* amorphous InGaZnO4, Ga atom (neighbours O at 1.83, 1.83, 1.84 and 1.89 Å; nearest metal Zn at 2.94 Å; 2.18 Å from the defect) at an O vacancy (charge +2; the missing O was bonded to 3 In and 1 Ga; nearest metals Ga at 2.2 Å, In at 2.2 Å, In at 2.3 Å, In at 2.6 Å and Ga at 3.4 Å): LAK on r²SCAN geometries (remark: such values missed their lab check; a learned potential made the glass; the sign means little, as η is near 1) ⁷¹Ga quadrupolar coupling constant C_Q -20.3 MHz, η (EFG) 0.95
* amorphous In-Ga-Zn oxide (In:Ga:Zn = 2:2:1), Ga atom (with a share of the trapped electrons; neighbours O at 1.83, 1.92 and 1.93 Å; nearest metal In at 2.58 Å; 2.47 Å from the defect) at interstitial H (charge -1; as a hydroxyl; nearest metals Zn at 2.4 Å, Ga at 2.5 Å, In at 2.5 Å, In at 3.0 Å and Ga at 3.2 Å): HSE06 on r²SCAN geometries (remark: such values missed their lab check; a learned potential made the glass; it may ionize in a larger cell; metals trap two of the electrons, and in HSE06 such forms are almost never as stable as charge +1; the sign means little, as η is near 1) ⁷¹Ga quadrupolar coupling constant C_Q 23.2 MHz, η (EFG) 0.88